Simulation summary

A Cl atom (in Cl2MoO; bonded to Mo; accepting an H bond from O) of the adsorbed product of the step O-MoOCl3* + H → O-MoOCl2* + HCl (earlier: MoOCl4 binds at O-H and loses Cl as HCl) on OH-terminated α-cristobalite SiO2(101) bearing 4.9 single Si–OH groups per square nanometer (surface concentration Γ = 0.61 nm⁻²) was studied in HSE06 ΔSCF on r2SCAN+rVV10 geometries (remark: its lab check passed, but had no case like this; the product may have lower forms), where its core-level Cl 2p3/2 binding energy (from the vacuum level of the adsorbate-free surface, calibrated to one measured line) equals 204.74 eV.
Within r2SCAN ΔSCF on r2SCAN+rVV10 geometries, a Cl atom (bonded to Sn; accepting an H bond from O; one of 4 alike) of intact adsorbed SnCl4 on (0001)-oriented α-Al2O3 with its surface hydroxylated to 15.3 bridging OH per nm² (surface concentration Γ = 0.73 nm⁻²) (remark: its lab check passed, but had no case like this; a bond of the surface opens) is found to have a core-level Cl 2p3/2 binding energy (from the vacuum level of the adsorbate-free surface, calibrated to one measured line) of 203.44 eV.
Within PBEsol ΔSCF on r2SCAN+rVV10 geometries, a Cl atom (bonded to Ti, and to Ru of the surface; one of 2 alike) of intact adsorbed TiCl4 on Ru(0001) with a quarter monolayer of atomic oxygen adsorbed at hcp hollows in a (2×2) arrangement (surface concentration Γ = 0.99 nm⁻²) (remark: its lab check passed, but had no case like this; partly dissociated, with a bond stretched by over 18%; at best metastable, as a reacted form is lower; a bond of the surface opens) is found to have a core-level Cl 2p3/2 binding energy (from the Fermi level, calibrated to one measured line) of 198.31 eV.